Formula, Symmetry, System, Method, Remark, Result
Ga4PAsSb2, "Pmm2, no. 25", +1.5% strain applied along the [010] axis, B3PW91, -, calculated smallest direct gap 1.013 eV
MgHfPd, "P4/nmm, no. 129", -, HSEsol, -, volume 18.1 Å³ per atom
ZnSc2Zr, "P4/mmm, no. 123", -, PET-MAD-S 1.6 (machine-learned potential), -, shear modulus (Hill average) 34.87 GPa; Young's modulus (Hill average) 88.83 GPa; elastic constant C11 109.1 GPa; elastic constant C12 43.14 GPa; elastic constant C13 48.94 GPa; elastic constant C33 89.59 GPa
WRu3, "P63/mmc, no. 194", keeping the TaRu3 lattice, SevenNet-l3i5 (machine-learned potential), -, lowest optical phonon at the zone centre (negative if imaginary) 46.57 cm⁻¹
β-zirconium monosilicide, -, -, PET-OMAD-S (machine-learned potential), -, shear modulus (Hill average) 87.58 GPa; Young's modulus (Hill average) 215.5 GPa; Poisson's ratio (Hill average) 0.231; longitudinal speed of sound in a polycrystal 6.605 km/s; transverse speed of sound in a polycrystal 3.909 km/s; elastic Debye temperature 498.6 K
Ba2SrRuO6, "I4/m, no. 87", -, HISS, not the ground state, net moment 0.20 μB per atom
WB2 (tungsten diboride), "R-3m, no. 166", -, PBEsol, without LO-TO splitting, top optical phonon 923 cm⁻¹
WZrSi2, P21/m, -, r²SCAN, -, volume 15.8 Å³ per atom
BaLaNi2Bi2, "P-3m1, no. 164", -, HSE06, -, density of states within about 0.2 eV of the Fermi level 0.305 states/eV per atom
Sc3In2Sn, "P4/mmm, no. 123", -, r²SCAN, -, density of states within about 0.4 eV of the Fermi level 0.881 states/eV per atom; highest zone-centre vibration of the computed cell 241.1 cm⁻¹
K2LiSb, "R3m, no. 160", -, PBEsol, -, shear modulus (Hill average) 8.44 GPa; Young's modulus (Hill average) 20.45 GPa; elastic constant C11 36.68 GPa; elastic constant C12 10.61 GPa; elastic constant C13 5.67 GPa
MgCd2SSe2, "P3m1, no. 156", -, B3LYP, -, volume 22.3 Å³ per atom
In4As3Sb, R3m, -, r2SCAN50, -, calculated smallest direct gap 1.742 eV
Lu2S2BrI, "Pmm2, no. 25", -, r2SCAN0, -, calculated smallest direct gap 4.482 eV
BiN2F5, "Immm, no. 71", shear strain of +1.2% between the [010] and [100] directions, HSE06+D3(BJ), -, calculated band gap 4.67 eV
NbGeAs, "P4/nmm, no. 129", -, PBEsol, -, "density of states within about 0.2 eV of the Fermi level 0.303 states/eV per atom; Drude plasma energy (mean over directions) 2.423 eV; Drude plasma energy (in the basal plane) 2.389 eV; Drude plasma energy (along c) 2.488 eV; resistivity times mean free path, ρλ (mean over directions) 33.41 10⁻¹⁶ Ω m²; resistivity times mean free path, ρλ (in the basal plane) 31.50 10⁻¹⁶ Ω m²"